Task: estimate the PBEsol+DMFT result for ZrMoS2Te2 in P-6m2 (on the lattice of TiMoS2Te2).
Answer: largest persistent d-electron local moment in the paramagnet 0.101 Bohr magnetons, largest instantaneous d-shell magnetic moment 1.753 Bohr magnetons and quasi-particle mass in units of the bare band mass 1.025

Task: estimate the optPBE-vdW result for Mn7Ga2O6 in C2/m.
Answer: net magnetic moment μ 1.7 Bohr magnetons per atom

When Xe (solid) at ambient pressure is measured, the band gap is 9.28 eV (Wannier exciton series limit, exciton absorption spectra).
Task: estimate the DD-RSH-CAM result for Xe in P6_3/mmc (at 8 GPa).
Answer: calculated band gap Eg 8.9 eV

Task: estimate the MS-B86bl result for NdIrP in I4_1md.
Answer: net magnetic moment μ 1.0 Bohr magnetons per atom

Q: What does PBEsol+DMFT give for hexagonal close-packed Ni (+3% uniaxial strain along [0001])?
A: The largest persistent d-electron local moment in the paramagnet is 0.337 Bohr magnetons, the largest instantaneous d-shell magnetic moment is 1.042 Bohr magnetons and the quasi-particle mass in units of the bare band mass is 2.334.

Q: What does PBEsol give for Pb4SSe2Te in Cccm?
A: The cell volume per atom is 29 Å3/atom.

Q: What does OFR2 give for 1T-HfTe2 in P-3m1?
A: The mean density of states in a window of roughly ±0.2 eV centred on EF is 0.202 states/eV per atom and the mean carrier speed at the Fermi energy is 3.673 10⁵ m/s.

Q: What does MS1 give for TiRuRhTl in F-43m (on the lattice of TiRuRhAl)?
A: The calculated band gap Eg is 0.0 eV.